| formula | space group | theory | result |
|---|---|---|---|
| Ca2RhAg | P4/mmm, #123 | DFT-r2SCAN | E_form -0.28 eV per atom |
| Pa2N2Po | I4/mmm | DFT-HSE06 | largest absolute integrated magnetization in any Pa atomic sphere 0.69 Bohr magnetons |